Task: estimate the ωB97M-V//r2SCAN+rVV10 result for the ligand transfer F* + BCl3 → Cl* + BFCl2, which hands Cl to a top Al atom (originally bonded to 2 O and 2 F; already with 2 Cl in place of as many F) on fluorinated alpha-Al2O3(0001), 10.2 F/nm² (1.37 nm² slab cell) (remark: not checked against measurements; the ligand ends on another atom; the starting surface has a lower form).
Answer: ΔE (separated reactants → separated products) -0.45 eV

Q: What does rev-vdW-DF2//r2SCAN+rVV10 give for AlMe2(OiPr) adsorbed on bare monoclinic HfO2(001) (adsorbed without dissociation, 0.95/nm²) (remark: not checked against measurements; counts from the monomer, though the vapour can be largely dimers; the surface is metastable, as it has a lower form; at best metastable, as a reacted form is lower in r2SCAN+rVV10; a bond of the surface opens)?
A: The energy of adsorption, negative when adsorption is favorable is -3.58 eV.

Q: What does RPBE + transition-state theory with a kT/h prefactor give for an O vacancy near the interface of SiO2 on Si0.75Ge0.25(001) strained to Si (0.9 Å into the Si0.75Ge0.25 from interface 1, total charge 0, reaction: Si-Si + H2O → Si-OH + H-Si) (remark: one path at one site in one model; the bonds that change differ from those named; not checked against measurements)?
A: The log10 kr (s⁻¹, ZPE-corrected, T = 125 °C) is -4.0 and the log10 kr (s⁻¹, ZPE-corrected, T = 400 °C) is 3.2.

Q: What does r2SCAN give for a substitutional vanadium impurity at the zirconium site in baddeleyite (ZrO2) (total spin moment of 1 μB in the 0 charge state and 2 μB in the -1 charge state) (remark: such values missed their lab check)?
A: The PL band width W(0 K) for electron capture by the 0 state is 0.58 eV.

Q: What does HSE06 give for a substitutional selenium impurity at the oxygen site (Se_O) in wurtzite ZnO in P6_3mc (ground-state structure at each charge state q) (remark: a charge isn't stable at this strain; not checked against measurements)?
A: The (+2/+1) charge transition level above the VBM at -1.5% hydrostatic volume change is 0.307 eV, the (+2/+1) charge transition level above the VBM at +1.5% hydrostatic volume change is 0.443 eV, the (+2/+1) charge transition level above the VBM at +2% biaxial strain in the (001) plane is 0.492 eV and the Fermi level above EV at which the stable charge state changes between +2 and +1, for the lowest-energy defect orientation at +1% strain under uniaxial stress along [100] is 0.384 eV.

Q: What does CCSD(T)//ωB97X-D3(BJ) give for the gas-phase ion-pair formation e⁻ + SeCl(OtBu) → SeCl⁻ + OtBu⁺ (rearranged) + e⁻ (remark: not checked against measurements)?
A: The thermochemical reaction threshold ΔE(0 K) is 5.98 eV.

Q: What does HSE06 ΔSCF on r2SCAN geometries give for a Ga atom (neighbours O at 1.83, 1.85, 1.86 and 2.01 Å; nearest metal Zn at 3.15 Å; 3.86 Å from the defect) at an O vacancy (charge +2; the missing O was bonded to 1 Ga and 2 Zn; nearest metals Ga at 1.9 Å, Zn at 2.6 Å, Zn at 3.0 Å, Ga at 3.0 Å and Zn at 3.6 Å) in amorphous Ga-Zn oxide (Ga:Zn = 1:2) (remark: not checked against measurements; a learned potential made the glass; without the cell's charged background, about 0.2 eV higher per unit of positive charge)?
A: The ΔEB(Ga 2p) with respect to the pristine-film Ga average is -0.35 eV.

Q: What does r2SCAN+rVV10//rev-vdW-DF2 give for CH3CH2OH* decomposition to CH3CHOH* and H* on the (0001) face of ruthenium carrying 2.5 acetylacetonate groups per square nanometer (1.59 nm² cell, acac: acetylacetonate) (remark: the same calculation in rev-vdW-DF2 missed its lab check on clean surfaces' barriers)?
A: The forward barrier Ea,fwd, referenced to the adsorbed reactant is 0.86 eV and the reverse activation barrier from the separately adsorbed products is 0.77 eV.

Task: estimate the LDA result for a bilayer of MoSiGeN4 (N-Si-N-Mo-N-Ge-N from the bottom) on MoSi2N4 midway between AbBcBbA BcCaCcB and AbBcBbA CaAbAaC stacking (site order bottom to top, uppercase = anion, coherently strained layers) (remark: not checked against measurements).
Answer: energy vs. the AbBcBbA BcCaCcB stacking 10.60 meV per unit cell, interlayer separation measured between the facing planes of atoms 3.102 Å and electrostatic potential difference (vacuum above minus vacuum below) -568.0 mV

Q: What does r2SCAN give for a substitutional osmium impurity at the nitrogen site (Os_N) in V2N in P-31m (most stable of the symmetry-inequivalent sites, chemical-potential limits from the pure elements or the onset of spontaneous vacancies, other compounds neglected) (remark: not checked against measurements)?
A: The dissolution energy of Os from bulk Os (V-rich) is 3.86 eV and the dissolution energy of Os from bulk Os (N-rich) is 7.15 eV.

Task: estimate the HSE06 ΔSCF on r2SCAN+rVV10 geometries result for a C atom (in C5H7O2; bonded to O and 2 C; one of 2 alike) of reacted acetylacetone (enol) (split into C5H7O2 (on Si) and H (on N)) on bare (10-10)-oriented β-Si3N4 surface (at a coverage of 0.76/nm²) (remark: its lab check passed, but had no case like this; other products may be lower; less sure, as electrons probably drifted into a level that the hole pulls down).
Answer: EB(C 1s) (adsorbate-free surface E_vac = 0, calibrated to one experimental line) 293.03 eV

Task: estimate the rev-vdW-DF2 result for an ordered monolayer of the amine C12H27N (R-NH2 → RNH2*, R = dodecyl) on tetragonal W2N of β-Mo2N type, bare (001) surface (1-molecule cell, 5.46 molecules/nm²) (remark: not checked against measurements).
Answer: WF of the uncoated surface 4.23 eV

Task: estimate the HSE06 result for a phosphorus–phosphorus defect pair (P_Si–P_Si) in Si2N2O in Cmc2_1 (charge +1, spin 1/2, about C1 symmetry, nucleus: N with 1 P at 1.67 Å and 2 Si at 1.75 Å, 1.67 Å from the atom with the most spin) (remark: this charge is never the stable one).
Answer: p-orbital spin population in the atom's PAW sphere 0.040 electrons

Q: What does HSE06 ΔSCF on r2SCAN geometries give for a random atom in amorphous In-Ga-Zn-O (In:Ga:Zn = 5:1:3) (defectless) (remark: not checked against measurements; a learned potential made the glass)?
A: The ΔEB(O 1s) averaged over the 8 sites with a first coordination shell of 3 In and 1 Zn, measured from the mean O value in the film without defects is -0.11 eV, the mean O 1s core-level binding-energy shift over the 3 sites bonded to 1 In, 1 Ga and 2 Zn (relative to the O mean in the defect-free film) is 0.23 eV, the ΔEB(O 1s) averaged over the 3 sites with a first coordination shell of 1 In and 3 Zn, measured from the mean O value in the film without defects is -0.06 eV, the site-averaged Zn 2p CLS (12 sites, site BE minus mean Zn BE in the defect-free film) is -0.06 eV and the XPS binding-energy shift of Zn 2p from the zinc average in the defect-free film (lowest value among 12 sites) is -0.42 eV.

Task: estimate the r2SCAN result for an O atom (bonded to 2 In and 1 Ga; to 1 In and 2 Ga without the defect; 2.45 Å from the defect) at interstitial H (charge -1; as a hydroxyl; nearest metals Ga at 2.3 Å, Ga at 2.4 Å, Ga at 2.6 Å, Ga at 3.0 Å and In at 3.3 Å) in amorphous In-Ga oxide (In:Ga = 1:2) (remark: such values missed their lab check; a learned potential made the glass; metals trap two of the electrons, and in HSE06 such forms are almost never as stable as charge +1).
Answer: ¹⁷O C_Q -4.99 MHz and quadrupole asymmetry parameter η 0.84

Q: What does RPBE on r2SCAN geometries give for vacancy-assisted beryllium migration in IrSi in Pnma (substitutional on the Si site, paired with a Si vacancy, b < a < c setting, chemical potentials limited by the elemental phases or spontaneous vacancy formation, competing compounds neglected) (remark: the same calculation in r2SCAN missed its lab check; diffusion in real samples may be far faster)?
A: The activation energy for diffusion including vacancy formation in the iridium-rich limit is 2.54 eV and the activation energy for diffusion including vacancy formation in the silicon-rich limit is 3.87 eV.